DFT results

rock salt magnesium oxide, Ti(Mg) center, net spin 0 μB at charge +2 and 1 μB at charge +1
functional: HISS
ΔQ (+2/+1): 1.17 amu^½ Å
maximum atomic displacement between charge states +2 and +1: 0.12 Å

ordered Hf0.5Zr0.5O2 in Pc, Si(Hf)–V(O), on the O site with 2 Hf + 1 Zr neighbours at a mean 2.11 Å, net spin 0 μB at charge 0 and 1 μB at charge -1, in a metastable form at charge -1
functional: DD-r2SCAN
remark: it has rearranged away from the named sites
ΔQ (0/-1): 2.02 amu^½ Å
maximum atomic displacement between charge states 0 and -1: 0.18 Å

cubic Y2O3 in Ia-3, Zn on Y's site, on the Y site with 6 O neighbours at a mean 2.28 Å, net spin 3 μB at charge +2 and 2 μB at charge +1, in a metastable form at charge +2
functional: HSE06
remark: the same atoms are lower as another defect
ΔQ (+2/+1): 2.67 amu^½ Å
maximum atomic displacement between charge states +2 and +1: 0.19 Å

wurtzite aluminum nitride in P63mc, Mo(Al) center, net spin 1 μB at charge +2 and 2 μB at charge +1
functional: r²SCAN
ΔQ (+2/+1): 1.01 amu^½ Å
maximum atomic displacement between charge states +2 and +1: 0.08 Å

beta-silicon carbide, Mg(Si) center, net spin 1 μB at charge -1 and 0 μB at charge -2
functional: r²SCAN
ΔQ (-1/-2): 0.71 amu^½ Å
maximum atomic displacement between charge states -1 and -2: 0.07 Å

monoclinic hafnium oxide, Al(Hf)–V(O), on the O site with 4 Hf neighbours at a mean 2.20 Å, net spin 0 μB at charge -1 and 1 μB at charge -2
functional: r²SCAN
remark: the pair isn't bound at some charges; one charge would lose its carrier to a band
ΔQ (-1/-2): 2.16 amu^½ Å
maximum atomic displacement between charge states -1 and -2: 0.15 Å

low quartz (silica), P(Si)–H(i), net spin 0 μB at charge +2 and 1 μB at charge +1
functional: HSE06
remark: it has rearranged away from the named sites; one charge is never the lowest (negative U); the pair isn't bound at some charges
ΔQ (+2/+1): 7.25 amu^½ Å
maximum atomic displacement between charge states +2 and +1: 1.05 Å

tetragonal strontium titanate, Pt(Ti) center, net spin 1 μB at charge +1 and 0 μB at charge 0
functional: HISS
remark: depends on the cell's size; may include a distortion of the host itself
ΔQ (+1/0): 1.40 amu^½ Å
maximum atomic displacement between charge states +1 and 0: 0.07 Å

bixbyite indium oxide, Te(O) center, net spin 1 μB at charge +3 and 0 μB at charge +2, in a metastable form at charge +2
functional: HSE06
remark: it has rearranged away from the named sites; one charge is never the lowest (negative U)
ΔQ (+3/+2): 4.98 amu^½ Å
maximum atomic displacement between charge states +3 and +2: 0.39 Å

silicon-I, Bi(Si)–N(i), net spin 1 μB at charge +1 and 0 μB at charge 0
functional: HISS
ΔQ (+1/0): 4.47 amu^½ Å
maximum atomic displacement between charge states +1 and 0: 0.27 Å

an N vacancy near the interface of Al2SiO5 on GaN(0001), 1.5 Å into the GaN from interface 1, the Ga face, (0001), of GaN against Al2SiO5, at a site bonded to 4 Ga
functional: HSE06
remark: one site in one model; the defect moves or rebonds away from this site; this method missed its lab check; includes rebonding
ΔQ (+1/-1): 17.9 amu^½ Å

rhombohedral LaAlO3 in R-3c, Sb on Al's site, net spin 0 μB at charge +2 and 1 μB at charge +1
functional: r²SCAN
remark: one charge is never the lowest (negative U)
ΔQ (+2/+1): 1.63 amu^½ Å
maximum atomic displacement between charge states +2 and +1: 0.11 Å